Task: estimate the transition-state theory on r²SCAN+rVV10 with PBEsol's prefactor result for a single molybdenum adatom at a close-packed step of Nb(110) (remark: this method missed its lab check on barriers; the adatom is metastable, as it's lower once it enters or rearranges the surface; the slab's magnetism may be an artefact).
Answer: intralayer hop rate per path on the terrace, 25 °C 880000 s⁻¹, intralayer hop rate per path on the terrace, 100 °C 1.6e+07 s⁻¹, intralayer hop rate per path on the terrace, 250 °C 4.4e+08 s⁻¹ and intralayer hop rate per path on the terrace, 400 °C 2.8e+09 s⁻¹

Q: What does transition-state theory on r²SCAN+rVV10 give for an isolated Sb adatom at the A-type step (square microfacet) of Os(0001) (remark: this method missed its lab check on barriers)?
A: The intralayer hop rate per path on the terrace, 25 °C is 1.1e+08 s⁻¹, the intralayer hop rate per path on the terrace, 100 °C is 7.7e+08 s⁻¹, the intralayer hop rate per path on the terrace, 250 °C is 7.3e+09 s⁻¹ and the intralayer hop rate per path on the terrace, 400 °C is 2.5e+10 s⁻¹.

Task: estimate the transition-state theory on RPBE result for a single Co adatom at a close-packed step of fcc Co(100) (remark: the same calculation in r2SCAN+rVV10 missed its lab check on barriers).
Answer: intralayer hop rate per path on the terrace, 25 °C 7.3 s⁻¹, intralayer hop rate per path on the terrace, 100 °C 1600 s⁻¹, intralayer hop rate per path on the terrace, 250 °C 770000 s⁻¹ and intralayer hop rate per path on the terrace, 400 °C 2.3e+07 s⁻¹

Task: estimate the transition-state theory on PBEsol with r²SCAN+rVV10's prefactor result for an isolated Zn adatom at the B-type step (triangular microfacet) on Cu(111) (remark: the same calculation in r2SCAN+rVV10 missed its lab check on barriers; only a scale, as the barrier is under 3 kT).
Answer: intralayer hop rate per path on the terrace, 25 °C 2e+11 s⁻¹, intralayer hop rate per path on the terrace, 100 °C 3.1e+11 s⁻¹, intralayer hop rate per path on the terrace, 250 °C 4.9e+11 s⁻¹ and intralayer hop rate per path on the terrace, 400 °C 6.4e+11 s⁻¹

Q: What does transition-state theory on RPBE with r²SCAN+rVV10's prefactor give for a single zirconium adatom at a close-packed step of Mo(110) (remark: the same calculation in r2SCAN+rVV10 missed its lab check on barriers)?
A: The intralayer hop rate per path on the terrace, 25 °C is 4.8e+07 s⁻¹, the intralayer hop rate per path on the terrace, 100 °C is 3.9e+08 s⁻¹, the intralayer hop rate per path on the terrace, 250 °C is 4.3e+09 s⁻¹ and the intralayer hop rate per path on the terrace, 400 °C is 1.6e+10 s⁻¹.

Task: estimate the transition-state theory on RPBE with r²SCAN+rVV10's prefactor result for a single Al adatom at an A-type step on Al(111) with Sb in every other edge site (remark: the same calculation in r2SCAN+rVV10 missed its lab check on barriers; the adatom is metastable, as it's lower once it enters or rearranges the surface; the added element's arrangement is assumed; only a scale, as the barrier is under 3 kT).
Answer: intralayer hop rate per path on the terrace, 25 °C 4.1e+11 s⁻¹, intralayer hop rate per path on the terrace, 100 °C 6.4e+11 s⁻¹, intralayer hop rate per path on the terrace, 250 °C 1e+12 s⁻¹ and intralayer hop rate per path on the terrace, 400 °C 1.4e+12 s⁻¹

Q: What does transition-state theory on PBEsol give for an isolated Cr adatom at the A-type step (square microfacet) of Rh(111) (remark: the same calculation in r2SCAN+rVV10 missed its lab check on barriers)?
A: The intralayer hop rate per path on the terrace, 25 °C is 1.8e+09 s⁻¹, the intralayer hop rate per path on the terrace, 100 °C is 8.2e+09 s⁻¹, the intralayer hop rate per path on the terrace, 250 °C is 4.5e+10 s⁻¹ and the intralayer hop rate per path on the terrace, 400 °C is 1.2e+11 s⁻¹.

Task: estimate the transition-state theory on PBEsol result for a single Ta adatom at an A step (with a square microfacet) of Pt(111) (remark: the same calculation in r2SCAN+rVV10 missed its lab check on barriers; the adatom is metastable, as it's lower once it enters or rearranges the surface; only a scale, as the barrier is under 3 kT).
Answer: intralayer hop rate per path on the terrace, 400 °C 2.8e+11 s⁻¹

Q: What does transition-state theory on PBEsol give for an isolated Rh adatom at the A-type step (square microfacet) of Pd(111) (remark: the same calculation in r2SCAN+rVV10 missed its lab check on barriers; the adatom is metastable, as it's lower once it enters or rearranges the surface; only a scale, as the barrier is under 3 kT)?
A: The intralayer hop rate per path on the terrace, 100 °C is 1.8e+11 s⁻¹, the intralayer hop rate per path on the terrace, 250 °C is 3.7e+11 s⁻¹ and the intralayer hop rate per path on the terrace, 400 °C is 5.5e+11 s⁻¹.

Task: estimate the transition-state theory on RPBE with r²SCAN+rVV10's prefactor result for an isolated Mg adatom at the A-type step (square microfacet) of Ir(111) (remark: the same calculation in r2SCAN+rVV10 missed its lab check on barriers).
Answer: intralayer hop rate per path on the terrace, 25 °C 4.7e+10 s⁻¹ and intralayer hop rate per path on the terrace, 100 °C 1.1e+11 s⁻¹

Q: What does transition-state theory on r²SCAN+rVV10 give for an isolated In adatom at the B-type step (triangular microfacet) on Ag(111) (remark: this method missed its lab check on barriers; only a scale, as the barrier is under 3 kT)?
A: The intralayer hop rate per path on the terrace, 25 °C is 1.9e+11 s⁻¹, the intralayer hop rate per path on the terrace, 100 °C is 2.6e+11 s⁻¹, the intralayer hop rate per path on the terrace, 250 °C is 3.8e+11 s⁻¹ and the intralayer hop rate per path on the terrace, 400 °C is 4.6e+11 s⁻¹.

Q: What does transition-state theory on r²SCAN+rVV10 give for a single platinum adatom at a close-packed step of W(110) (remark: this method missed its lab check on barriers; the slab's magnetism may be an artefact)?
A: The intralayer hop rate per path on the terrace, 25 °C is 2.4 s⁻¹, the intralayer hop rate per path on the terrace, 100 °C is 510 s⁻¹, the intralayer hop rate per path on the terrace, 250 °C is 220000 s⁻¹ and the intralayer hop rate per path on the terrace, 400 °C is 6.4e+06 s⁻¹.

Task: estimate the transition-state theory on RPBE with r²SCAN+rVV10's prefactor result for an isolated Cr adatom at the A-type step (square microfacet) of Au(111) (remark: the same calculation in r2SCAN+rVV10 missed its lab check on barriers).
Answer: intralayer hop rate per path on the terrace, 25 °C 2.9e+10 s⁻¹

Task: estimate the transition-state theory on RPBE with PBEsol's prefactor result for a single Fe adatom at an A step (with a square microfacet) of Hf(0001) (remark: the same calculation in r2SCAN+rVV10 missed its lab check on barriers; the program warned about an electronic state; functionals disagree on its spin; the slab's magnetism may be an artefact; only a scale, as the barrier is under 3 kT).
Answer: intralayer hop rate per path on the terrace, 400 °C 4.4e+11 s⁻¹